First-principles data

- Cd3TeSe2 [Fdd2]: r²SCAN+rVV10 ρ 5.69 g/cc, energy above the lowest-energy combination of other phases 8 meV per atom, cohesive energy E_c 2.63 eV/atom